Simulation summary

compound, case, functional, remark, result
gaseous SiCl2(NH3), name: amminedichlorosilicon, binary-encounter-Bethe (BEB) theory on G0W0 levels//ωB97X-D3(BJ), not checked against measurements, electron-impact total ionization cross section (TICS) at 10 eV 0.342 Å²; electron-impact total ionization cross section (TICS) at 12 eV 1.09 Å²; electron-impact total ionization cross section (TICS) at 15 eV 3.23 Å²; electron-impact total ionization cross section (TICS) at 20 eV 6.50 Å²; electron-impact total ionization cross section (TICS) at 30 eV 10.8 Å²; electron-impact total ionization cross section (TICS) at 50 eV 13.9 Å²
gaseous MoCl4(OMe), name: tetrachloro(methoxo)molybdenum, binary-encounter-Bethe (BEB) theory on Hartree-Fock orbitals with an ωB97M-V threshold, not checked against measurements; its ionization threshold is unsure, electron-impact total ionization cross section (TICS) at 10 eV 0.0634 Å²
gaseous FeBr2(CO)4, name: dibromotetracarbonyliron, binary-encounter-Bethe (BEB) theory on G0W0 levels//ωB97X-D3(BJ), not checked against measurements, electron-impact total ionization cross section (TICS) at 10 eV 0.177 Å²; electron-impact total ionization cross section (TICS) at 12 eV 1.63 Å²; electron-impact total ionization cross section (TICS) at 15 eV 4.12 Å²; electron-impact total ionization cross section (TICS) at 20 eV 8.16 Å²; electron-impact total ionization cross section (TICS) at 30 eV 15.2 Å²; electron-impact total ionization cross section (TICS) at 50 eV 21.3 Å²
gaseous GaCl(PH3), name: chloro(phosphine)gallium, binary-encounter-Bethe (BEB) theory on G0W0 levels//ωB97X-D3(BJ), not checked against measurements, electron-impact total ionization cross section (TICS) at 10 eV 0.172 Å²; electron-impact total ionization cross section (TICS) at 12 eV 1.01 Å²; electron-impact total ionization cross section (TICS) at 15 eV 2.90 Å²; electron-impact total ionization cross section (TICS) at 20 eV 6.03 Å²; electron-impact total ionization cross section (TICS) at 30 eV 9.75 Å²; electron-impact total ionization cross section (TICS) at 50 eV 12.2 Å²